Simulation summary

We ran SCAN+rVV10 on a neutral Ti-on-Al antisite defect (Ti_Al) (site 2 of 2) in Al4 Ge1 O10 Ti1 (No. 38) (calculated in a cell of 48 atoms) and found that its net μ_spin per cell is 1 Bohr magnetons and its maximum site-projected spin moment is 0.727 Bohr magnetons.

When C2 Cu1 Rb1 (No. 131) is calculated with r²SCAN+rVV10, the calculated widest band gap in the vicinity of the Fermi level is 1.917 eV and the calculated HOMO-LUMO energy gap ΔEHL is 1.917 eV.

We ran hybrid DFT (HSE06) on RbNa2Bi (Pmmn) and found that its calculated direct gap Eg,dir is 0.248 eV.

We ran DFT-PBEsol on Al1 Co4 Cu1 Ni6 (No. 44) and found that its calculated E_gap is 0.00 eV.

When the (100) surface of Ag7 Cu2 (No. 2) (19.2 Å slab) is calculated with DFT (r2SCAN), the calculated E_gap is 0.00 eV.

We ran TM on H1 I1 O1 Sr1 (No. 12) and found that its calculated widest band gap in the vicinity of the Fermi level is 3.990 eV and its calculated HOMO-LUMO energy gap ΔEHL is 3.990 eV.

When the (100) surface of AuCu2NiSn2 (C2/m) (6.5 Å film) is calculated with vdW-DF2, the calculated E_gap is 0.00 eV.

When Co4 Fe5 (No. 139) is calculated with DFT-PBEsol, the formation enthalpy is 0.00 eV per atom.

We ran DFT-PBEsol on a neutral Ta-site vacancy (V_Ta) in M'-LuTaO₄ (calculated in a cell of 24 atoms) and found that its net μ_spin per cell is 5 Bohr magnetons and its maximum site-projected spin moment is 0.869 Bohr magnetons.

When the (100) surface of Ag2 Se1 Te2 (No. 12) (3.5 Å slab) is calculated with DFT (r2SCAN), the electron work function is 5.16 eV.

When a neutral Nb vacancy (site 3 of 3) in Nb5Ir7 (Pmm2) (24-atom cell, Ir-rich) is calculated with DFT (r2SCAN), the energy of formation is 1.91 eV.

We ran DFT-PBEsol on Cr substituting for Mo in Ta3Mo2Rh (P4/mmm) (1 in 8) and found that its ΔE_sub is 0.42 eV.